tetragonal Cd-Sn compound Cd<sub>7</sub>Sn (P4/mmm) | DFT-PBEsol | E<sub>form</sub>: 0.03 eV/atom
tetragonal Hf<sub>4</sub>NiSi (hafnium nickel silicide) (P4/mcc) | DFT-PBE | a: 6.525 Å | lattice constant c: 5.175 Å
cubic AlV<sub>2</sub>O<sub>4</sub> (aluminum vanadium oxide) (Fd-3m), started as Imma | DFT-PBEsol (remark: not the ground state; doubtful) | ΔE (vs. Fd-3m phase): -0.05 meV atom⁻¹
PdNi7 (Pmmm), +0.75% biaxial strain in the (001) plane | MEAM (force field) | E<sub>strain</sub>: 1.273 meV atom⁻¹ | mean in-plane stress σ<sub>∥</sub> (positive = tensile): 2.362 GPa
orthorhombic disilver chromate (Ag<sub>2</sub>CrO<sub>4</sub>) (Cmcm), on the lattice of Na2CrO4 | DFT-r2SCAN (remark: doubtful) | electron band mass: 1.71 m0
tetragonal VNbO<sub>4</sub> (vanadium niobium oxide) (P-4m2) | MACE-MPA-0 (machine-learned potential) | average volume per atom: 10.3 A^3/atom
hexagonal HfWN<sub>2</sub> (hafnium tungsten nitride) (P-6) | PET-OMat-S (machine-learned potential) | average volume per atom: 11.7 A^3/atom
rhombohedral silver chromium disulfide (AgCrS<sub>2</sub>) (R3m), +2% biaxial strain in the (0001) plane, other dimensions held | DFT-PBEsol (remark: without LO-TO splitting) | top zone-centre optical mode: 362 1/cm